copper (Cu) (Fm-3m, No. 225), pair of substitutional manganese (replacing copper) and interstitial nitrogen atoms, separated by 3.09 Å, 3 host atoms adjacent to both, 6 Cu around N, 108-site supercell; DFT-r2SCAN; change in relaxation volume upon pair formation: -0.2 Å^3; maximum host-atom displacement: 0.15 Å; Bader charge on Mn: 0.74 e; nearest Mn–Cu separation: 2.54 Å; distance of the manganese atom from its nominal lattice position: 0.03 Å; Bader charge on N: -1.21 e